Simulation summary

clean (10-10) surface of AlN, C atom (bonded to 3 H and N; one of 4 alike) of intact adsorbed SiMe2(NMe2)2, adsorbate coverage of 1.08 per nm²; PBEsol ΔSCF on r²SCAN+rVV10 geometries (remark: not checked against measurements; at best metastable, as a reacted form is lower); C 1s core-level shift with respect to C bound to 3 H and N in gaseous bis(dimethylamino)dimethylsilane 0.37 eV
gaseous InMe2(OiPr), name: isopropoxodimethylindium; G0W0@ωB97X-D3(BJ)//ωB97X-D3(BJ); ionization energy of occupied level 1, counted from the highest, degenerate levels grouped 9.3 eV
fluorinated β-Ga2O3(010), θ(F) = 11.6 nm⁻², ligand transfer F* + Si(CH3)3(NMe2) → NMe2* + SiF(CH3)3, which hands NMe2 to a top Ga atom (originally bonded to 3 F and 2 O), surface area of 1.37 nm² per cell; HSE06-D3(BJ)//r²SCAN+rVV10 (remark: not checked against measurements; the surface is metastable, as it has a lower form); energy of adsorption before the reaction step (negative if bound) -1.71 eV; ΔE (separated reactants → separated products) -1.53 eV; energy of the adsorbed product state with respect to the separated reactants -1.22 eV
cubic cadmium(II) telluride, Si(Cd) defect; r²SCAN+rVV10 with HSE06 band edges (remark: a further charge may be stable); highest thermodynamically stable charge state 2 e; lowest stable net charge 0.00 e
CH3CHI adsorbed on the Rh(111) surface precovered with 9.9 × 10^14 CO/cm², in-plane cell area 1.01 nm²; rev-vdW-DF2 (remark: the layer rearranges into a higher form than its reference, and a lower one may exist; an adsorbed state may be short-lived); smallest bond length between C of the adsorbate and Rh of the surface 2.09 Å; smallest bond length between I of the adsorbate and Rh of the surface 2.68 Å; d_max(C-H) within the adsorbate 1.10 Å; d(C–C) in the adsorbate 1.51 Å; C-I bond length of the adsorbed species 2.19 Å
pre-reactive complex for the oxidative addition reaction RhH(CO)3 + CH3CH2I → RhH(C2H5)I(CO)3 in the gas phase, multiplicity: singlet; ωB97M-V//ωB97X-D3(BJ) (remark: not checked against measurements); enthalpy minus the summed enthalpies of the isolated reactants, all at 298 K -27.4 kJ/mol
SiH3N(CH3)2* dissociation into SiH2N(CH3)2* and H* on Si-terminated Mo3Si(110) with 17.7 preadsorbed Mo atoms per nm², in-plane cell area 1.35 nm²; RPBE//rev-vdW-DF2 (remark: it may split as it lands; the saddle is mainly another motion than the bond's breaking); barrier height from the adsorbed reactant to the transition state 0.42 eV
baddeleyite (zirconium(IV) oxide), Ti(Zr)–N(O) pair, ground-state structure at each charge state q; HSE06 (remark: the supercell may bias an open shell's anisotropy; not checked against measurements); (+3/+2) charge transition level above the VBM at -1.5% hydrostatic volume change 1.921 eV; defect level E(+3/+2) − E_v, (001) biaxial strain of -2% 1.916 eV; CTL (+3/+2) referenced to the valence band edge at -1% strain, uniaxial loading along [100] 1.959 eV; CTL (+3/+2) referenced to the valence band edge at +1% strain, uniaxial loading along [100] 1.985 eV